Computed values

Within r2SCAN, the fcc Cu(111) / 7 atomic planes of Ta-terminated rock-salt TaN(111) / 3 atomic planes of bcc Ta(110) / fcc Cu(111) junction (listed from the bottom up, matched at 19:13:14:19 surface cells, strained by up to 3.9%, each crystal's close-packed rows turned from the last one's by 10° then 16° then 7°, the two leads aligned) (remark: an idealized interface) is found to have an interlayer spacing (between the TaN and the Ta) of 2.42 Å, a shortest N-Ta distance (between the TaN and the Ta) of 3.69 Å and a shortest Ta-Ta distance (between the TaN and the Ta) of 2.76 Å.
the gas-phase dissociative electron attachment e⁻ + GaMe(PH3) → Ga(PH3)⁻ + CH3 was studied in B2GP-PLYP-D3(BJ)//ωB97X-D3(BJ) (remark: not checked against measurements), where its reaction threshold energy from thermochemistry at 0 K equals 2.28 eV.
Within r2SCAN, the As–vacancy complex (AsSi–VC) in 4H-carborundum (4H polytype, charge +1, on the C site with 4 Si at 1.88 to 1.90 Å and the Si site with 4 C at 1.89 to 1.90 Å, atom: As with 3 C at 1.97 Å, part of the defect) (remark: the vacancy's electrons may be shared out unevenly) is found to have a net Bader charge on As in the ground state of 0.70 e.
An O atom (bonded to 2 In and 2 Ga; 3.49 Å from the defect) at an O vacancy (charge 0; the missing O was bonded to 2 In and 1 Ga; nearest metals In at 1.6 Å, In at 1.8 Å, In at 2.7 Å, Ga at 2.8 Å and Ga at 3.4 Å) in amorphous In-Ga-Zn-O (In:Ga:Zn = 2:1:1) was studied in LAK on r2SCAN geometries (remark: such values missed their lab check; a learned potential made the glass), where its C_Q (e²qQ/h) of ¹⁷O equals -2.58 MHz.
The band of the scissor of NH2 bonded to Si (5 modes per cell) at the reacting site before the step N-H* + Hf(NMe2)4 → N-Hf(NMe2)3* + HNMe2 on β-Si3N4(0001) functionalized with NH2 at 6.0/nm² and NH at 6.0/nm² (computational cell 1.5 nm² in area) was studied in PBEsol (remark: such values missed their lab check in r2SCAN+rVV10), where its mean harmonic wavenumber weighted by IR intensity equals 1444 1/cm.
a metal-ferroelectric-metal stack of (001)-oriented P4mm BaTiO3 and Au(001) electrodes at zero bias (16 cation planes thick, ending in TiO2 below and BaO above, fcc Au strained to fit the film, abrupt single-domain model, polarized toward the top interface, planes counted from the interface that the polarization points away from) was studied in r2SCAN+rVV10 (remark: not checked against measurements), where its electronic density of states D(EF) in cation layer 7 equals 2.8e-05 per eV per cation, its electronic density of states D(EF) in cation layer 8 equals 2.1e-07 per eV per cation, its electronic density of states D(EF) in cation layer 9 equals 7.8e-06 per eV per cation, its electronic density of states D(EF) in cation layer 10 equals 1.7e-07 per eV per cation, its electronic density of states D(EF) in cation layer 11 equals 5.6e-05 per eV per cation and its electronic density of states D(EF) in cation layer 12 equals 3.8e-06 per eV per cation.
Within transition-state theory on ωB97M-V//r2SCAN+rVV10, the reaction O-[C3H9Si]* + Hf(MeCp)2Me(OMe) → O-Hf(MeCp)2(OMe)* + [C3H9Si]Me (Hf(MeCp)2Me(OMe) = methoxo(methyl)bis(methylcyclopentadienyl)hafnium) at a full inhibitor layer of (dimethylamino)trimethylsilane (bound by SiMe3(NMe2) + H* → SiC3H9* + C2H7N; 2.8 per nm²), less one molecule per cell, on amorphous SiO2 with 4.1 OH/nm² (1.45 nm² periodic slab, gas held at 10 Pa) (remark: not checked against measurements; an unconfirmed saddle; one patch of a glass that a learned potential made; the slab has a lower form; with estimated vibrations) is found to have a log10 k_fwd (k_fwd in s⁻¹, adsorbed reactant) at 250 °C of -13.1.
the surface reaction cyclo[CH2CH2CH2CH2CHCH](ads) → cyclo[CH2CH2CH2CHCHCH](ads) + H(ads) on W(110) was studied in optB88-vdW//rev-vdW-DF2 (remark: the same calculation in rev-vdW-DF2 missed its lab check), where its intrinsic activation energy of the surface step, from the adsorbed reactant equals 0.25 eV and its Ea,app (from the gas-phase reactant) equals -1.43 eV.